Calculated properties

1. interstitial H2 molecule in InGaZnO4 (amorphous, 3 K/ps cooling): DD-PBE0 (remark: a learned potential made the glass; not checked against measurements) SD across sites bordering voids of the minimum one-step dissociation barrier of H2 to M–H and OH (charge state 0) 0.25 eV, standard deviation σ over sites neighbouring voids of the smallest energy barrier for H2 to reach another site in one jump in the 0 charge state 0.38 eV